Crystal & Case & Theory & Remark & C_Q (e²qQ/h) of ¹¹⁵In [MHz] & Electric-field-gradient (EFG) asymmetry η \\
\hline
melt-quenched amorphous InGaZnO$_{4}$ (quench rate 270 K/ps) & In atom (bonded to 6 O at 2.02 to 2.30 Å), quenched, defect-free, sample ID 3 & r²SCAN & such values missed their lab check, which had only other elements; a learned potential made the glass; the sign means little, as η is near 1 & 288 & 0.94 \\